pristine RuO2(110), ordered monolayer of the carboxylic acid C13H26O2 (R-COOH → RCOO* + H*, R = dodecyl, H* on a surface anion)
functional: optB88-vdW on rev-vdW-DF2 geometries
remark: not checked against measurements; r2SCAN+rVV10's magnetism here may be an artefact; a small difference, which magnifies errors; at one density or more, without spin, though the layer may be magnetic
ΔE_rxn per additional molecule for a coverage change from 2.55 to 3.40 nm⁻² (exothermic if negative): -2.8 eV

bare tetragonal W2N(001), of the β-Mo2N type, ordered monolayer of the thiol C18H38S (R-SH → RS* + ½ H2, R = octadecyl)
functional: rev-vdW-DF2
remark: not checked against measurements; the uncoated surface has a lower, rebuilt form; a small difference, which magnifies errors
ΔE_rxn per additional molecule for a coverage change from 3.64 to 5.46 nm⁻² (exothermic if negative): -3.4 eV

pristine RuAl(110), ordered monolayer of the alkyne C10H18 (R-C≡CH → RCC* + ½ H2, R = octyl)
functional: rev-vdW-DF2
remark: not checked against measurements; r2SCAN+rVV10's magnetism here may be an artefact; a small difference, which magnifies errors
ΔE_rxn per additional molecule for a coverage change from 3.19 to 3.99 nm⁻² (exothermic if negative): -3.6 eV
ΔE_rxn per additional molecule for a coverage change from 3.99 to 5.32 nm⁻² (exothermic if negative): -2.2 eV

pristine (010) surface of β-Ga2O3, ordered monolayer of the carboxylic acid C9H18O2 (R-COOH → RCOO* + H*, R = octyl, H* on a surface anion)
functional: r2SCAN+rVV10 on rev-vdW-DF2 geometries
remark: not checked against measurements; the uncoated surface has a lower, rebuilt form; a small difference, which magnifies errors
ΔE_rxn per additional molecule for a coverage change from 1.46 to 2.91 nm⁻² (exothermic if negative): -2.6 eV
ΔE_rxn per additional molecule for a coverage change from 2.91 to 4.37 nm⁻² (exothermic if negative): -2.8 eV